DFT results

hybrid DFT (HSE06) gives Co2Cu4Ba4O4Se3S in Amm2 (remark: doubtful: it includes the strain energy of another functional's geometry) a ΔHf of -1.51 eV/atom. MACE-MPA-0 (machine-learned potential) gives Cr3Hf3AsP2 in P-62m a ΔHf of -0.74 eV/atom. DFT (r2SCAN) gives MgSr6Ba2 in Immm a ΔHf of 0.03 eV/atom. hybrid DFT (HSE06) gives NiRuSrO6 in P312 (remark: doubtful: it includes the strain energy of another functional's geometry) a ΔHf of -1.23 eV/atom.